{"compound": "SrMg2Ga2N4", "space_group": "Cm", "system": "temp. 600 K", "method": "DFT (r2SCAN)", "phonon thermal conductivity along the a axis [W m-1 K-1]": 3.4, "κ_lat (b axis) [W m-1 K-1]": 6.2, "κ_L along c [W m-1 K-1]": 3.3}